DFT results

tetragonal ordered AlP0.75As0.25 (space group P-4m2), neutral As vacancy, under +1.5% of biaxial strain in the (001) plane, 32-atom cell, from the pure elements by DFT-PBE (remark: doubtful) => energy of formation 4.1 eV
BN (space group F-43m), (110) surface, 7.6 Å film by DFT-PBEsol => ionization potential 6.6 eV